According to HSE06 hybrid DFT, Au substituting for Pd in Y3IrPd2Al3 (P31m) (1 in 6) (remark: doubtful: the average over energy may be far from the value at the Fermi level itself, and can even change the other way) has an average DOS within approximately ±0.4 eV of the Fermi level of 0.533 states/eV per atom.

At the rMS-RPBEl level, epsilon-Cu3Sn (Pmmn) shows an average DOS within approximately ±0.4 eV of the Fermi level of 0.264 states/eV per atom.